First-principles data

trigonal Ga$_2$AlLi$_2$As (P3m1), (11$\bar{2}$0) face, 4.3 Å film / GGA-PBEsol / electron affinity: 3.6 eV
CoAuSi2 (Pmc21), (110) surface, 9.0 Å film / DFT-LDA (remark: doubtful: it includes the strain energy of another functional's geometry) / surface energy: 1.5 J/m2
triclinic NbS$_2$Br$_2$ (P$\bar{1}$), isolated sheet, 2 layers / HSE06@PBE / computed band gap: 2.5 eV
HfMoP2 (Imm2), (010) surface, 3.4 Å film / GGA-PBE / mean distance to the nearest neighbour: 2.437 Å / distance between the film's outermost nuclei: 4.826 Å / shortest distance between two atoms: 2.408 Å
orthorhombic Pb$_2$TlCsBr$_6$ (Pmn2$_1$) / GGA-PBE / mean distance from Tl to its 9 nearest neighbours: 3.728 Å
FeSi-type CoSi, neutral $\mathrm{V_{Si}}$ defect, 32-atom cell / GGA-PBE (remark: doubtful: the moment doesn't fit the electron count, so bands are partly filled on this k-mesh) / net spin moment of the cell: 3.573 μB / largest spin moment on one atom: 0.356 μB
rhombohedral GaInNAs (R3m), neutral $\mathrm{Ga_{As}}$ defect, 28-atom cell, from the pure elements / optB88-vdW (remark: doubtful: it includes the strain energy of another functional's geometry) / formation energy: 1.5 eV
trigonal AlGa$_2$PAs$_2$ (P3m1), (11$\bar{2}$0) face, 5.9 Å film / GGA-PBEsol / computed band gap: 0.2 eV
CoIrGa6 (Pmn21) / revPBE / density of states within about 0.4 eV of the Fermi level: 0.379 states/eV per atom / energy of mixing from IrGa3 and CoGa3 in the P42/mnm structure: -7.314 meV/atom
bcc K, (1 1 1) face, 10.6 Å film / RPBE (remark: doubtful: it includes the strain energy of another functional's geometry) / surface energy: 0.1 J/m2 [measured: K (bcc, Im-3m): mean surface energy = 0.149 J/m²]
trigonal Al$_2$YGe$_2$ (P$\bar{3}$m1), neutral $\mathrm{Al_{Y}}$ defect, 30-atom cell / DFT-LDA / density of states within about 0.4 eV of the Fermi level: 0.287 states/eV per atom
monoclinic W$_2$NbSi$_6$ (C2/m), neutral $\mathrm{V_{W}}$ defect, 27-atom cell, from the pure elements / GGA-PBE / formation energy: 3.5 eV
monoclinic Ga$_7$AlSrBa (Cm) / GGA-PBE / computed band gap: 0.0 eV
ScSbTe$_3$, $\mathrm{Pb_{Sc}}$ defect in a sheet, 1 in 4 / DFT-LDA (remark: doubtful) / work function: 5.5 eV
hexagonal InP (P6$_3$/mmc), (10$\bar{1}$0) face, 6.7 Å film / DFT-LDA (remark: doubtful: it includes the strain energy of another functional's geometry) / surface energy: 0.7 J/m2 [measured: InP (F-43m): surface energy = 0.86 J/m² (single crystal, (110) face, indentation bend fracture)]
Bi$_3$SbTe$_6$, neutral $\mathrm{Sb_{Bi}}$ defect (site 1 of 3) in a sheet, 20-atom cell / DFT-LDA / ionization potential: 5.5 eV
trigonal Cd$_3$SSe$_2$ (P3m1), neutral $\mathrm{V_{Se}}$ defect (site 4 of 4), 36-atom cell / r2SCAN+rVV10 / computed gap between filled and empty levels: 1.290 eV
cubic CdAuMg$_2$ (Fm$\bar{3}$m), (1 1 0) face, 4.7 Å film / PBE+D3(BJ) / work function: 3.9 eV
HfTeS$_2$, $\mathrm{Cl_{Te}}$ defect in a sheet, 12.5% Cl / GGA-PBEsol / height between the outermost atoms: 6.643 Å / mean distance from the doped site to its 4 nearest neighbours: 2.594 Å / change in area per atom: -0.581 %
YScN$_2$, (11$\bar{2}$0) slab, about 8 Å thick, with Bi for the outermost Sc / r2SCAN meta-GGA / computed smallest direct gap: 1.884 eV
trigonal PtRb$_2$C$_2$ (P$\bar{3}$m1), (11$\bar{2}$0) face, 11.0 Å film / GGA-PBE / ionization potential: 2.0 eV
orthorhombic AlInPAs (Pmm2), neutral $\mathrm{As_{In}}$ defect, 32-atom cell, from the pure elements / PW91 (remark: doubtful: it includes the strain energy of another functional's geometry) / formation energy: 1.7 eV
Al, (311) slab, about 11 Å thick, with Ag for the outermost Al / optB86b-vdW (remark: doubtful) / density of states within about 0.2 eV of the Fermi level: 0.385 states/eV per atom
InGa4P5 (Cm), neutral Ga vacancy (site 3 of 4), 30-atom cell, from the pure elements / GGA-PBEsol (remark: doubtful) / formation energy: 4.2 eV